| crystal | space group | method | result |
|---|---|---|---|
| B8O | Pm, monoclinic | DFT-r2SCAN | volume 7 Å³ per atom |
| Ag3Y | Pmmn, orthorhombic | DFT-r2SCAN | interband ε2 (3 eV) 6.5; interband ε2 (5 eV) 7.2 |
| C12H14O2S | P-1 | r2SCAN+rVV10 | bulk over shear modulus 1.96; longitudinal sound speed 3.90 km/s; transverse sound speed 2.15 km/s; mean sound speed 2.40 km/s; Debye temperature 345 K; minimum lattice thermal conductivity 1.1 W/(m K) |
| PdIr2Sc3 | P4/mmm, tetragonal | DFT-r2SCAN | permittivity at 633 nm (ε1) -6.7; permittivity at 633 nm (ε2) 12 |
| In4Rh2SrBa | Amm2, orthorhombic | DFT-r2SCAN | electrons per atom (filled shells, In 5p) 2.2; band centre from the Fermi level (filled shells, In 5p) -2.48 eV |
| K2Cu(SeO4)2·6H2O | P2_1/c, monoclinic | DFT-r2SCAN | electron mass (at 4° from a) 43 m_e |
| KTeI3 | P1, triclinic | r2SCAN+rVV10 | mean Bader basin volume (K) 23.9 Å³; mean Bader basin volume (Te) 33.1 Å³; mean Bader basin volume (I) 52.0 Å³ |
| C30H28F4N12O6 | P-1, triclinic | DFT-HSE06 | computed band gap 3.9 eV |
| TaInMg2N4 | I-42m, tetragonal | DFT-r2SCAN | electrons per atom (filled shells, N 2p) 4.5; band centre from the valence band top (filled shells, N 2p) -1.73 eV |
| Ga4YCa3 | P4/mmm, tetragonal | DFT-r2SCAN | electrons per atom (filled shells, Y 4d) 2.1; band centre from the Fermi level (filled shells, Y 4d) -2.24 eV; electrons per atom (filled shells, Ga 4s) 1.5; band centre from the Fermi level (filled shells, Ga 4s) -6.00 eV; electrons per atom (filled shells, Ga 4p) 2.6; band centre from the Fermi level (filled shells, Ga 4p) -1.62 eV |
| ZnPt4Ni3 | I4/mmm, tetragonal | DFT-r2SCAN | shear modulus 86.9 GPa; Young's modulus 230 GPa; Poisson ratio 0.32; density 15.8 g/cm³; hydrostatic bulk modulus 218 GPa; universal anisotropy index 0.72 |
| ZnPd2Ca | R-3m, rhombohedral | DFT-r2SCAN | shear modulus 26.4 GPa; Young's modulus 68.7 GPa; Poisson ratio 0.30; density 6.75 g/cm³; hydrostatic bulk modulus 52.8 GPa; universal anisotropy index 1.9 |